DFT results

ωB97M-V/SMD//B3LYP-D4 run on the aqueous cleavage of the Si-O bond of Si(C2H5)(OH)2-OSiH3 (a cluster model of a low-k film or a silane's monolayer) by F⁻, 3 further explicit waters, etchant at 1 mol/L, associative path (remark: this method missed its lab check) finished: Gibbs energy of activation at 25 °C taken as the largest increase from the reactants or any preceding minimum = 67.7 kJ mol⁻¹, log10(k_Eyring/s⁻¹) per bond at 25 °C with 1 mol/L etchant = 0.9, log10 of the bimolecular Eyring rate constant per bond (L mol⁻¹ s⁻¹, 25 °C, dilute limit) = 0.9
LC-ωPBE-D3(BJ)/SMD//B3LYP-D4 run on aqueous cleavage of the As-O bond of As(OH)2-OAs(OH)2 (a cluster model of the native oxide of a III-V compound of As) by HF, adduct-free direct pathway, 1 M etchant, 3 added explicit waters (remark: this method missed its lab check) finished: Gibbs energy of activation at 25 °C taken as the largest increase from the reactants or any preceding minimum = 74.2 kJ mol⁻¹, log10(k_Eyring/s⁻¹) per bond at 25 °C with 1 mol/L etchant = -0.2
PBE0-D3(BJ)/SMD//B3LYP-D4 run on N(CH₃)₄⁺-assisted Si–O cleavage by aqueous OH⁻ in the Si(OH)₃-OSiH₃ model of SiO₂, 3 extra explicit H2O, [preassociated etchant] = 1 M, associative mechanism (remark: this method missed its lab check) finished: Gibbs energy of activation at 25 °C taken as the largest increase from the reactants or any preceding minimum = 59.3 kJ mol⁻¹, log10 of the reaction rate per bond in 1/s from the Eyring equation at 25 °C with the preassociated etchant complex at 1 M = 2.4
r²SCAN-D4/SMD//B3LYP-D4 run on the aqueous cleavage of the Si-N bond of Si(OH)3-NH2 (a cluster model of silicon nitride) by F⁻, 3 further explicit waters, etchant at 1 mol/L, associative path (remark: this method missed its lab check; ωB97M-V's Si-N barriers are far below those from measured etch rates) finished: Gibbs energy of activation at 25 °C taken as the largest increase from the reactants or any preceding minimum = 33.5 kJ mol⁻¹, log10(k_Eyring/s⁻¹) per bond at 25 °C with 1 mol/L etchant = 6.9
r²SCAN-D4/SMD//B3LYP-D4 run on Ge-H cleavage reaction between the OH⁻ anion and SiGe in aqueous media (cluster model: GeH(SiH₃)₂-H), adduct-free direct pathway, 1 M etchant, 3 added explicit waters (remark: this method missed its lab check; ωB97M-V's barriers for Ge and SiGe are far above those from measured etch rates) finished: Gibbs energy of activation at 25 °C taken as the largest increase from the reactants or any preceding minimum = 113.2 kJ mol⁻¹, log10(k_Eyring/s⁻¹) per bond at 25 °C with 1 mol/L etchant = -7.0
PBE0-D3(BJ)/SMD//B3LYP-D4 run on hydrolytic Zr–N bond scission by H2O in aqueous solution (oxidised zirconium nitride surface modelled as a Zr(OH)₃-NHZr(OH)₃ cluster), pure-water hydrolysis, 3 explicit water molecules added (remark: this method missed its lab check; rough, as its top isn't a saddle; the metal has fewer neighbors than in many solids, so may react far more easily than its film; the metal may hold too few waters; ωB97M-V's barriers on metals are below measured ones; forms with a further bridge, which can be much lower, were left out) finished: Gibbs energy of activation at 25 °C taken as the largest increase from the reactants or any preceding minimum = 38.5 kJ mol⁻¹, log10 of the Eyring rate constant per bond (s⁻¹) in pure water at 25 °C = 6.0
DLPNO-CCSD(T)/CBS//B3LYP-D4 plus ωB97M-V/SMD solvation run on aqueous Si-N scission with HF as the etching species (Si(CH₃)(OH)₂-NHSiH₃ cluster for SiCN), plus 3 explicit H2O, etchant conc. 1 M, proceeding associatively (remark: this method missed its lab check; ωB97M-V's Si-N barriers are far below those from measured etch rates) finished: Gibbs energy of activation at 25 °C taken as the largest increase from the reactants or any preceding minimum = 55.4 kJ mol⁻¹, log10(k_Eyring/s⁻¹) per bond at 25 °C with 1 mol/L etchant = 3.1
LC-ωPBE-D3(BJ)/SMD//B3LYP-D4 run on the aqueous cleavage of the Si-C bond of Si(OSiH3)2(OH)-CH3 (a cluster model of a low-k organosilicate) by HF, 3 further explicit waters, etchant at 1 mol/L, associative path (remark: this method missed its lab check) finished: Gibbs energy of activation at 25 °C taken as the largest increase from the reactants or any preceding minimum = 174.4 kJ mol⁻¹, log10(k_Eyring/s⁻¹) per bond at 25 °C with 1 mol/L etchant = -17.8
DLPNO-CCSD(T)/CBS//B3LYP-D4 plus ωB97M-V/SMD solvation run on aqueous cleavage of the Si-C bond of Si(OH)3-CH2Cl (a cluster model of a low-k film, as made or after a plasma) by OH⁻, plus 3 explicit H2O, etchant conc. 1 M, proceeding associatively (remark: this method missed its lab check) finished: Gibbs energy of activation at 25 °C taken as the largest increase from the reactants or any preceding minimum = 93.6 kJ mol⁻¹, log10(k_Eyring/s⁻¹) per bond at 25 °C with 1 mol/L etchant = -3.6
ωB97M-V/SMD//B3LYP-D4 run on aqueous cleavage of the Si-O bond of Si(CH=CH2)(OH)2-OSiH3 (a cluster model of a low-k film or a silane's monolayer) by water, associative pathway in pure water, 3 extra explicit H2O (remark: this method missed its lab check) finished: Gibbs energy of activation at 25 °C taken as the largest increase from the reactants or any preceding minimum = 99.1 kJ mol⁻¹, log10 of the Eyring rate constant per bond (s⁻¹) in pure water at 25 °C = -4.6
ωB97M-V/SMD//B3LYP-D4 run on aqueous oxidation of the Ge-Si bond of GeH-Si at a corner of a ten-atom cage cut from silicon and capped with H, as on a (111) face, with Si elsewhere (a cluster model of SiGe) by peracetic acid, microsolvated by 3 additional waters, etchant at 1 mol L⁻¹, alternative to the lowest-energy path found, oxidation in a single step (remark: this method missed its lab check; ωB97M-V's barriers for Ge and SiGe are far above those from measured etch rates) finished: Gibbs energy of activation at 25 °C taken as the largest increase from the reactants or any preceding minimum = 116.5 kJ mol⁻¹
PBE0-D3(BJ)/SMD//B3LYP-D4 run on the aqueous cleavage of the Si-Si bond of SiH2F-SiH3 (a cluster model of silicon) by HF, 3 further explicit waters, etchant at 1 mol/L, associative path (remark: this method missed its lab check) finished: Gibbs energy of activation at 25 °C taken as the largest increase from the reactants or any preceding minimum = 84.3 kJ mol⁻¹, log10(k_Eyring/s⁻¹) per bond at 25 °C with 1 mol/L etchant = -2.0
DLPNO-CCSD(T)/CBS//B3LYP-D4 plus ωB97M-V/SMD solvation run on the aqueous cleavage of the Si-C bond of SiF3-CH2SiH3 (a cluster model of SiC or SiCO) by HF2⁻, 3 further explicit waters, etchant at 1 mol/L, associative path (remark: this method missed its lab check) finished: Gibbs energy of activation at 25 °C taken as the largest increase from the reactants or any preceding minimum = 119.0 kJ mol⁻¹, log10(k_Eyring/s⁻¹) per bond at 25 °C with 1 mol/L etchant = -8.0
ωB97M-V/SMD//B3LYP-D4 run on aqueous cleavage of the Si-N bond of Si(SiH3)(NH2)2-NHSiH3 (a cluster model of silicon-rich nitride) by water (helped by H3PO4), microsolvated by 3 additional waters, etchant at 1 mol L⁻¹, second alternative to the lowest-energy path found, associative mechanism (remark: this method missed its lab check; ωB97M-V's Si-N barriers are far below those from measured etch rates) finished: Gibbs energy of activation at 25 °C taken as the largest increase from the reactants or any preceding minimum = 66.0 kJ mol⁻¹
PBE0-D3(BJ)/SMD//B3LYP-D4 run on cleavage of the Sn–O bond by aqueous HF₂⁻ in the Sn(OH)₃-OSn(OH)₃ cluster model of SnO₂, no further explicit waters, etchant at 1 mol/L, a path on which the metal first binds the new group (remark: this method missed its lab check; the metal has fewer neighbors than in many solids, so may react far more easily than its film; the metal may hold too few waters; with so few waters the separated reactants lie too high, so the etchant seems too reactive; ωB97M-V's barriers on metals are below measured ones; forms with a further bridge, which can be much lower, were left out) finished: Gibbs free energy barrier at 25 °C (largest rise from the reactants or any preceding minimum, including off-path minima) = 93.0 kJ mol⁻¹, log10(k_Eyring/s⁻¹) per bond at 25 °C with 1 mol/L etchant = -3.5
LC-ωPBE-D3(BJ)/SMD//B3LYP-D4 run on hydrolytic cleavage of Si–H by liquid water in the Si(GeH₃)(SiH₃)(OH)–H cluster representing SiGe, extra explicit H2O: 3, medium: pure water, mechanism: direct with no adduct (remark: this method missed its lab check) finished: Gibbs energy of activation at 25 °C taken as the largest increase from the reactants or any preceding minimum = 107.2 kJ mol⁻¹, log10 of the Eyring rate constant per bond (s⁻¹) in pure water at 25 °C = -6.0
LC-ωPBE-D3(BJ)/SMD//B3LYP-D4 run on the aqueous oxidation of the Si-Si bond of Si(SiH3)2(OH)-SiH3 (a cluster model of silicon) by H2SO5, 3 further explicit waters, etchant at 1 mol/L, its parts already together, an alternative to the lowest path found, one-step oxidation (remark: this method missed its lab check) finished: Gibbs energy of activation at 25 °C taken as the largest increase from the reactants or any preceding minimum = 136.0 kJ mol⁻¹
r²SCAN-D4/SMD//B3LYP-D4 run on wet-etch step in which aqueous HF cleaves the Ge-H bond of SiGe (modeled as the cluster Ge(SiH₃)(OH)₂-H), adduct-free direct pathway, 1 M etchant, 3 added explicit waters (remark: this method missed its lab check; a lower path may exist; ωB97M-V's barriers for Ge and SiGe are far above those from measured etch rates) finished: Gibbs energy of activation at 25 °C taken as the largest increase from the reactants or any preceding minimum = 88.5 kJ mol⁻¹, log10(k_Eyring/s⁻¹) per bond at 25 °C with 1 mol/L etchant = -2.7
DLPNO-CCSD(T)/CBS//B3LYP-D4 plus ωB97M-V/SMD solvation run on the aqueous cleavage of the Si-H bond of SiH(SiH3)2-H (a cluster model of silicon) by water, 1 further explicit water, in pure water, direct path with no adduct (remark: this method missed its lab check) finished: Gibbs energy of activation at 25 °C taken as the largest increase from the reactants or any preceding minimum = 176.9 kJ mol⁻¹, log10 of the Eyring rate constant per bond (s⁻¹) in pure water at 25 °C = -18.2
LC-ωPBE-D3(BJ)/SMD//B3LYP-D4 run on hydrolysis of the Si–H bond of Si(OH)F₂-H in water, associative pathway in pure water, 3 extra explicit H2O (remark: this method missed its lab check) finished: Gibbs energy of activation at 25 °C taken as the largest increase from the reactants or any preceding minimum = 75.6 kJ mol⁻¹, log10 of the Eyring rate constant per bond (s⁻¹) in pure water at 25 °C = -0.5
LC-ωPBE-D3(BJ)/SMD//B3LYP-D4 run on B–F bond rupture in [B(OH)F₂-F]⁻ on reaction with OH⁻ under aqueous conditions, dissociative reaction path, 1 M etchant, 3 added explicit waters (remark: this method missed its lab check; continuum solvation is poor at so high a charge) finished: Gibbs energy of activation at 25 °C taken as the largest increase from the reactants or any preceding minimum = 93.0 kJ mol⁻¹, log10(k_Eyring/s⁻¹) per bond at 25 °C with 1 mol/L etchant = -3.5
r²SCAN-D4/SMD//B3LYP-D4 run on Si(NH₂)(OH)₂-OSiH₃ + HF₂⁻ reaction in water (Si–O cleavage, silicon oxynitride cluster model), microsolvated by 3 additional waters, etchant at 1 mol L⁻¹, second alternative to the lowest-energy path found, associative mechanism (remark: this method missed its lab check) finished: Gibbs energy of activation at 25 °C taken as the largest increase from the reactants or any preceding minimum = 73.2 kJ mol⁻¹
PBE0-D3(BJ)/SMD//B3LYP-D4 run on aqueous cleavage of the Si-O bond of Si(OH)2-O in the ring Si(OH)2O(SiH2O)2 (a cluster model of strained SiO2) by HF with H3O⁺, 3 extra explicit H2O, [preassociated etchant] = 1 M, associative mechanism (remark: this method missed its lab check) finished: Gibbs energy of activation at 25 °C taken as the largest increase from the reactants or any preceding minimum = 65.1 kJ mol⁻¹, log10 of the reaction rate per bond in 1/s from the Eyring equation at 25 °C with the preassociated etchant complex at 1 M = 1.4
ωB97M-V/SMD//B3LYP-D4 run on aqueous cleavage of the Si-H bond of Si(SiH3)(NH2)(OH)-H (a cluster model of silicon with nitrogen) by F⁻, plus 3 explicit H2O, etchant conc. 1 M, proceeding associatively (remark: this method missed its lab check) finished: Gibbs energy of activation at 25 °C taken as the largest increase from the reactants or any preceding minimum = 68.7 kJ mol⁻¹, log10(k_Eyring/s⁻¹) per bond at 25 °C with 1 mol/L etchant = 0.8, log10 of the bimolecular Eyring rate constant per bond (L mol⁻¹ s⁻¹, 25 °C, dilute limit) = 0.8
ωB97M-V/SMD//B3LYP-D4 run on aqueous cleavage of the B-O bond of [B(OH)2(OOH)-OH]⁻ by H2O2 (keeping its O-O bond), dissociative reaction path, 1 M etchant, 3 added explicit waters (remark: this method missed its lab check) finished: Gibbs energy of activation at 25 °C taken as the largest increase from the reactants or any preceding minimum = 63.4 kJ mol⁻¹, log10(k_Eyring/s⁻¹) per bond at 25 °C with 1 mol/L etchant = 1.7, log10 of the bimolecular Eyring rate constant per bond (L mol⁻¹ s⁻¹, 25 °C, dilute limit) = 1.7
r²SCAN-D4/SMD//B3LYP-D4 run on Si-O bond breaking by OH⁻(aq) in a cluster model of hydrogen silsesquioxane (SiH₂(OH)-OSiH₃), plus 3 explicit H2O, etchant conc. 1 M, proceeding associatively (remark: this method missed its lab check) finished: Gibbs energy of activation at 25 °C taken as the largest increase from the reactants or any preceding minimum = 43.9 kJ mol⁻¹, log10(k_Eyring/s⁻¹) per bond at 25 °C with 1 mol/L etchant = 5.1
DLPNO-CCSD(T)/CBS//B3LYP-D4 plus ωB97M-V/SMD solvation run on aqueous-phase attack of the OH⁻ ion that cleaves the Si–N bond of Si(NH₂)₃-NH₂ (a cluster representing silicon nitride), plus 3 explicit H2O, etchant conc. 1 M, proceeding associatively (remark: this method missed its lab check; ωB97M-V's Si-N barriers are far below those from measured etch rates) finished: Gibbs energy of activation at 25 °C taken as the largest increase from the reactants or any preceding minimum = 74.5 kJ mol⁻¹, log10(k_Eyring/s⁻¹) per bond at 25 °C with 1 mol/L etchant = -0.3
LC-ωPBE-D3(BJ)/SMD//B3LYP-D4 run on the aqueous cleavage of the Si-Cl bond of Si(OSiH3)(OH)2-Cl (a cluster model of SiO2 with leftover Cl) by HF, 3 further explicit waters, etchant at 1 mol/L, associative path (remark: this method missed its lab check) finished: Gibbs energy of activation at 25 °C taken as the largest increase from the reactants or any preceding minimum = 45.2 kJ mol⁻¹, log10(k_Eyring/s⁻¹) per bond at 25 °C with 1 mol/L etchant = 4.9
r²SCAN-D4/SMD//B3LYP-D4 run on the aqueous cleavage of the Si-C bond of Si(OH)3-CH(SiH3)2 (a cluster model of SiC or SiCO) by acid hydrolysis with H3O⁺, 3 further explicit waters, etchant at 1 mol/L, dissociative path (remark: this method missed its lab check; probably too high, as the hydronium must stay beside the bond) finished: Gibbs energy of activation at 25 °C taken as the largest increase from the reactants or any preceding minimum = 161.4 kJ mol⁻¹, log10(k_Eyring/s⁻¹) per bond at 25 °C with 1 mol/L etchant = -15.5
PBE0-D3(BJ)/SMD//B3LYP-D4 run on Ti–N bond cleavage in Ti(OH)₃-NHTi(OH)₃ (a cluster model of an oxidized titanium nitride surface) by NH₃ in aqueous solution, 3 extra explicit H2O, [etchant] = 1 M, incoming ligand coordinates to the metal first (remark: this method missed its lab check; the metal has fewer neighbors than in many solids, so may react far more easily than its film; the metal may hold too few waters; ωB97M-V's barriers on metals are below measured ones; forms with a further bridge, which can be much lower, were left out) finished: Gibbs energy of activation at 25 °C taken as the largest increase from the reactants or any preceding minimum = 42.8 kJ mol⁻¹, log10(k_Eyring/s⁻¹) per bond at 25 °C with 1 mol/L etchant = 5.3
ωB97M-V/SMD//B3LYP-D4 run on hydrolysis of the Si-Si bond in SiH₂(OH)-SiH₂F (a cluster model of silicon) in aqueous solution, associative pathway in pure water, 3 extra explicit H2O (remark: this method missed its lab check) finished: Gibbs energy of activation at 25 °C taken as the largest increase from the reactants or any preceding minimum = 99.5 kJ mol⁻¹, log10 of the Eyring rate constant per bond (s⁻¹) in pure water at 25 °C = -4.6
ωB97M-V/C-PCM//B3LYP-D4 run on aqueous Ga-P scission with HBr as the etching species (Ga(OH)₂(H₂O)-PH₂ cluster for GaP), route starting with metal binding of the new group, in 1 M pre-associated etchant with 3 extra explicit solvent waters (remark: this method missed its lab check; the metal has fewer neighbors than in many solids, so may react far more easily than its film; the metal may hold too few waters; ωB97M-V's barriers on metals are below measured ones) finished: Gibbs energy of activation at 25 °C taken as the largest increase from the reactants or any preceding minimum = 72.3 kJ mol⁻¹, log10 of the reaction rate per bond in 1/s from the Eyring equation at 25 °C with the preassociated etchant complex at 1 M = 0.1